formula, functional, remark, result
amorphous Co64Zr17B12Fe7, DFT-r2SCAN, a learned potential made the glass, harmonic lattice specific heat CV at 500 K 0.409 kJ/(kg K); harmonic lattice specific heat CV at 600 K 0.414 kJ/(kg K)
amorphous 39.9Al₂O₃-32.2SiO₂-28MgO (mol%), r²SCAN+rVV10, a learned potential made the glass, gravimetric density 2.898 g/cm³; modulus of elasticity 120.129 GPa; average cation coordination number 4.494; average distance between bonded atoms 1.819 Å; formation energy E_f -3.107 eV/atom
amorphous 77SiO₂-23SrO (mol%), r²SCAN+rVV10, a learned potential made the glass; the cells have voids, harmonic lattice specific heat CV at 100 K 0.255 kJ/(kg K); harmonic lattice specific heat CV at 150 K 0.378 kJ/(kg K); harmonic lattice specific heat CV at 200 K 0.477 kJ/(kg K); harmonic lattice specific heat CV at 250 K 0.558 kJ/(kg K); harmonic lattice specific heat CV at 300 K 0.626 kJ/(kg K); harmonic lattice specific heat CV at 400 K 0.727 kJ/(kg K)
amorphous 84TiO₂-16ZrO₂ (mol%), r²SCAN+rVV10, a learned potential made the glass; this method failed its lab check; its conductivities tend to be low, Allen–Feldman (AF) thermal conductivity at T = 300 K 1.21 W m⁻¹ K⁻¹; Dth at 300 K 0.449 mm²/s
amorphous Ge22S78, r²SCAN+rVV10, a learned potential made the glass, gravimetric density 2.386 g/cm³; modulus of elasticity 10.276 GPa; average coordination number 2.440; average distance between bonded atoms 2.188 Å; formation energy E_f -0.164 eV/atom
amorphous Ge₃₂Se₃₅Te₃₃, r²SCAN+rVV10, a learned potential made the glass, specific mass 4.77 g/cm³
amorphous Fe76Si13B11, DFT-r2SCAN, a learned potential made the glass, harmonic lattice specific heat CV at 500 K 0.498 kJ/(kg K); harmonic lattice specific heat CV at 600 K 0.506 kJ/(kg K)
amorphous 84Ta₂O₅-16Al₂O₃ (mol%), r²SCAN+rVV10, a learned potential made the glass, ion-clamped dielectric constant 3.96; static dielectric constant ε0 16.9